Calculated properties

| crystal | symmetry | method | N(EF) [per eV per atom] |
|---|---|---|---|
| LaNi5Zn7 | Imm2 | r²SCAN | 0.40 |
| NiAuSi2 | P-3m1 | r²SCAN | 0.36 |
| MgNi4P3 | P4/mmm | r²SCAN | 0.53 |
| NbV2Ir | P42/mmc | r²SCAN | 0.56 |
| VPd4Pt3 | Immm | r²SCAN | 1.00 |
| CsCl-type CaHg | Pm-3m | r²SCAN | 0.54 |
| TiAu2Zn2 | Cmcm | r²SCAN | 0.43 |
| Zr3Ni5 | P4/mmm | r²SCAN | 0.56 |